Simulation summary

| crystal | symmetry | case | functional | result |
|---|---|---|---|---|
| stannite Cu2HgSnSe4 | I-42m | +4.5% shear strain between [001] and [110] | PET-MAD-S 1.6+D3(BJ) (machine-learned potential) | lowest q = 0 optical phonon frequency ν_opt (minus sign if imaginary) 35.48 cm⁻¹ |
| Ga3BN2P2 | P-4m2 | - | vdW-DF-cx | calculated band gap 0.35 eV |